DFT results

We ran r2SCAN+rVV10 on the reaction Cl* → Cl(g) (desorption of a radical) at a surface Ga atom on otherwise clean c(4×4)α-reconstructed GaAs(001) (a neighbouring As bears nothing, the dimer is the middle one of its block, 1.28 nm² cell) and found that its Cl–Ga bond length before bond breaking is 2.17 Å.